Calculated properties

With HSE06, we obtain for KMg4(PO4)3 (Pnnm) a computed minimum direct band gap of 7.00 eV.